First-principles data

Y2CdHg [P4/mmm]; PBEsol; calculated band gap: 0.00 eV